Simulation summary

compound, theory, remark, calculated band gap counting localised tail states as part of the bands [eV]
amorphous In-W-O (In:W = 5:1), DD-PBE0, a learned potential made the glass; not checked against measurements; larger cells give narrower gaps, 3.59
amorphous In-Si-O (In:Si = 5:1), DD-PBE0, a learned potential made the glass; not checked against measurements; larger cells give narrower gaps, 3.31
amorphous SnO2, DD-PBE0, a learned potential made the glass; not checked against measurements; larger cells give narrower gaps, 2.80
amorphous Ga-Zn-O (Ga:Zn = 5:1), DFT (r2SCAN), "a learned potential made the glass; this method's gaps are too narrow, to judge by measurements; larger cells give narrower gaps", 2.20